First-principles data

crystal, case, theory, remark, E_elec(products) − E_elec(reactants) [eV], Gibbs free energy of reaction at 200 °C and 1 bar partial pressure of each gas [eV], Gibbs free energy of reaction at 300 °C and 1 bar partial pressure of each gas [eV], Gibbs free energy of reaction at 400 °C and 1 bar partial pressure of each gas [eV]
reaction 2 MoCl4(g) + 8/3 (CH3)3CNH2(g) → Mo2N(s) + 8/3 CH3C(CH2)CH3(g) + 5/6 N2(g) + 8 HCl(g), -, optB88-vdW//rev-vdW-DF2, "this method missed its lab check, putting depositions too far uphill", 4.31, -1.07, -1.98, -2.90
"deposition of solid W from gaseous WCl6 and CH3CH(CH3)OH by WCl6 + 3 CH3CH(CH3)OH → W + 3 CH3C(CH3)O + 6 HCl, with all other species gaseous", -, rev-vdW-DF2, "this method missed its lab check, putting depositions too far uphill", 3.47, -0.93, -1.69, -2.45
reaction Cu(hfac)(cod)(g) + 3 AlH3(N(CH3)3)(g) → CuAl2(s) + AlH2(hfac)(g) + cod(g) + 3 N(CH3)3(g) + 7/2 H2(g), "cod: 1,5-cyclooctadiene, hfac: hexafluoroacetylacetonate", RPBE//rev-vdW-DF2, "this method missed its lab check, putting depositions too far uphill", -2.18, -5.16, -5.73, -6.31
"deposition of solid Ni from gaseous Ni(CH2CHCH2)2 and H2O2 by Ni(CH2CHCH2)2 + 12 H2O2 → Ni + 6 CO2 + 5 H2 + 12 H2O, with all other species gaseous", -, rev-vdW-DF2, "this method missed its lab check, putting depositions too far uphill", -36.70, -43.66, -44.90, -46.11
the reaction Al(CH3)3(g) + 1/3 [CuCl]3(g) → Cu(s) + Al(CH3)2Cl(g) + CH3(g), -, optB88-vdW//rev-vdW-DF2, "this method missed its lab check, putting depositions too far uphill", 0.34, -0.14, -0.23, -0.31
reaction TiI4(g) + 4 SiH3Cl(g) → TiSi2(s) + 2 SiCl2(g) + 6 H2(g) + 2 I2(g), -, RPBE//rev-vdW-DF2, "this method missed its lab check, putting depositions too far uphill", 5.51, 2.51, 1.95, 1.39
reaction Ru(EtCp)2(g) + AlH(CH3)2(g) → RuAl(s) + 14/3 CH3CCH(g) + 5/12 C2H4(g) + 7/6 CH4(g), -, optB88-vdW//rev-vdW-DF2, "this method missed its lab check, putting depositions too far uphill", 6.20, 2.45, 1.73, 1.02
reaction 5 TaI5(g) + 3 N2H4(g) → Ta5N6(s) + 6 H2(g) + 25/2 I2(g), -, optB88-vdW//rev-vdW-DF2, "this method missed its lab check, putting depositions too far uphill", 2.68, -4.52, -5.66, -6.80
net deposition reaction ScI3 (g) + 5⁄4 Si2H6 (g) -> ScSi (s) + 3⁄2 SiI2 (g) + 15⁄4 H2 (g), -, RPBE//rev-vdW-DF2, "this method missed its lab check, putting depositions too far uphill", 2.32, 0.62, 0.31, -0.01
"deposition of solid Rh from gaseous RhF6 and Zn(C2H5)2 by RhF6 + 3 Zn(C2H5)2 → Rh + 3 ZnF2 + 3 C2H4 + 3 C2H6, with all other species gaseous", -, rev-vdW-DF2, "this method missed its lab check, putting depositions too far uphill", -8.06, -11.40, -12.05, -12.69
"reaction of 3 HfF4(g) with 6 N2H4(g) to give Hf3N4(s), 2 N2(g), 4 NH3(g) and 12 HF(g)", -, r2SCAN+rVV10//rev-vdW-DF2, "this method missed its lab check, putting depositions too far uphill", 2.33, -3.77, -4.86, -5.97
reaction 5 TiCl4(g) + 16 Si2Cl6(g) → Ti5Si3(s) + 29 SiCl4(g), -, r2SCAN+rVV10//rev-vdW-DF2, "this method missed its lab check, putting depositions too far uphill", 0.35, -3.40, -4.06, -4.68
reaction Ru(tmm)(CO)3(g) + 13/3 O2(g) → Ru(s) + 4 CO2(g) + 3 CO(g) + 7/3 H2(g) + 2/3 H2O(g), tmm: trimethylenemethane, r2SCAN+rVV10//rev-vdW-DF2, "this method missed its lab check, putting depositions too far uphill", -14.56, -17.87, -18.46, -19.06
the reaction 2 AlH(CH3)2(g) + RuO4(g) → RuAl2(s) + 4 CO(g) + 7 H2(g), -, rev-vdW-DF2, "this method missed its lab check, putting depositions too far uphill", -1.04, -6.51, -7.42, -8.35
the reaction Co(CO)3(NO)(g) + 2 SiH4(g) → CoSi2(s) + 3 CO(g) + 3 H2(g) + 1/2 N2(g) + H2O(g), -, rev-vdW-DF2, "this method missed its lab check, putting depositions too far uphill", -1.30, -4.04, -4.58, -5.13
reaction CoCp(CO)2(g) + 6 H2O2(g) → Co(s) + 7 CO2(g) + 17/2 H2(g), -, RPBE//rev-vdW-DF2, "this method missed its lab check, putting depositions too far uphill", -17.27, -23.41, -24.36, -25.33